At the level of a mean-field microkinetic model on RPBE//rev-vdW-DF2 (worse than guessing on published processes), thermal ALD of HfSi onto the Si-terminated HfSi(210) substrate (b < c < a axis convention) with a HfCl4 → SiH4 → H2 cycle (doses: 10 Pa for 2 s then 100 Pa for 10 s then 100 Pa for 10 s, with 5 s purges) (remark: this model missed its lab check; some by-products' volatility is assumed; no growth of HfSi; that may be false, as this functional puts deposition too far uphill) shows a net Hf deposition per ALD cycle at 400 °C of 0.00 atoms/nm² and a net Si deposition per ALD cycle at 400 °C of 0.00 atoms/nm².